Calculated properties

- SbNbP2Cl2 (P-6m2): LDA DOS within ~0.2 eV of EF 0.460 states/eV per atom
- RbCuScN2 (P-4m2), +2% [100] uniaxial strain: PBE DOS within ~0.2 eV of EF 0.521 states/eV per atom, spin polarisation near the Fermi level 16.17 %, maximum local spin moment 0.196 Bohr magnetons, E_strain 0.624 meV per atom, axial stress under uniaxial loading (tensile positive) 0.814 GPa
- Sr2HfRuO6 (C2/m): LDA DOS within ~0.2 eV of EF 0.297 states/eV per atom, spin polarisation near the Fermi level -86.42 %, maximum local spin moment 1.240 Bohr magnetons
- YbSi (Cmcm), +3% (100) biaxial strain, out-of-plane dimension fixed: PBEsol DOS within ~0.2 eV of EF 1.949 states/eV per atom, mean Fermi speed 1.145 10⁵ m/s
- LaRh2As2 (P4/nmm), -1.5% biaxial strain parallel to (001): LDA DOS within ~0.2 eV of EF 0.627 states/eV per atom
- Cu2SeBr2 (Pmmm): PBEsol+D3(BJ) DOS within ~0.2 eV of EF 0.800 states/eV per atom
- TiVMoN3 (P3m1), pressurized to 6 GPa: PBE+SOC DOS within ~0.2 eV of EF 0.519 states/eV per atom
- rocksalt ScS: PBEsol DOS within ~0.2 eV of EF 0.508 states/eV per atom, mean Fermi speed 7.532 10⁵ m/s
- ScAg2 (I4/mmm), +1.5% [110] uniaxial strain: WC DOS within ~0.2 eV of EF 0.401 states/eV per atom, E_strain 2.372 meV per atom, axial stress under uniaxial loading (tensile positive) 2.614 GPa
- HfCoSi (F-43m): MS2 DOS within ~0.2 eV of EF 0.706 states/eV per atom, mean Fermi speed 2.599 10⁵ m/s, spin polarisation near the Fermi level -89.56 %, maximum local spin moment 0.863 Bohr magnetons
- BaTi3O6 (R32): RPBE DOS within ~0.2 eV of EF 0.529 states/eV per atom, spin polarisation near the Fermi level 96.16 %, maximum local spin moment 0.982 Bohr magnetons
- SrEuCuO4 (I4mm): LDA DOS within ~0.2 eV of EF 1.122 states/eV per atom, spin polarisation near the Fermi level 80.59 %, maximum local spin moment 6.044 Bohr magnetons
- Ni4AgCuSn2 (R-3m), +0.75% [0001] uniaxial strain: PBEsol DOS within ~0.2 eV of EF 0.523 states/eV per atom, E_strain 0.420 meV per atom, axial stress under uniaxial loading (tensile positive) 1.499 GPa
- Hf6NiSb2 (P-62m), +0.5% biaxial strain in the (0001) plane: rSCAN DOS within ~0.2 eV of EF 0.506 states/eV per atom
- In2TiMoO6 (P4/mmm), lattice fixed to that of Li2TiMoO6: AM05 (remark: doubtful) DOS within ~0.2 eV of EF 0.435 states/eV per atom
- CuAu-type LiBi, +2.4% [100] uniaxial strain: r²SCAN DOS within ~0.2 eV of EF 0.309 states/eV per atom, mean Fermi speed 13.20 10⁵ m/s
- MoReS4 (P-6m2), pressurized to 6 GPa: MS2 DOS within ~0.2 eV of EF 0.542 states/eV per atom
- Mn2InB2 (Cmmm), +1.8% shear strain between [001] and [100]: PBEsol DOS within ~0.2 eV of EF 0.732 states/eV per atom, E_strain 1.317 meV per atom, shear stress τ 2.315 GPa
- WNb (Cmmm), lattice fixed to that of TaNb: optB86b-vdW DOS within ~0.2 eV of EF 0.740 states/eV per atom, mean Fermi speed 6.489 10⁵ m/s
- CrCoSeTe (P3m1): r²SCAN DOS within ~0.2 eV of EF 0.212 states/eV per atom, mean Fermi speed 3.921 10⁵ m/s, spin polarisation near the Fermi level 96.88 %, maximum local spin moment 3.513 Bohr magnetons
- SrBi3 (Pm-3m): r2SCAN+D3(BJ) (remark: doubtful) DOS within ~0.2 eV of EF 0.481 states/eV per atom, mean Fermi speed 9.505 10⁵ m/s
- ZrVSe2Te2 (Pm), strained +4.5% in shear between [010] and [001]: PBE+D3(BJ) DOS within ~0.2 eV of EF 0.524 states/eV per atom, spin polarisation near the Fermi level 56.49 %, maximum local spin moment 1.340 Bohr magnetons, E_strain 4.620 meV per atom, shear stress τ 1.356 GPa
- TiMoCo4 (F-43m), +1% [111] uniaxial strain: LDA DOS within ~0.2 eV of EF 1.751 states/eV per atom
- ordered Mg0.75Cd0.25 (Pm-3m): PBE+U DOS within ~0.2 eV of EF 0.433 states/eV per atom, mean Fermi speed 10.63 10⁵ m/s, shear modulus (VRH average) 15.33 GPa, isotropic Young's modulus in the Voigt–Reuss–Hill (VRH) scheme 40.68 GPa, C11 52.85 GPa, C12 32.29 GPa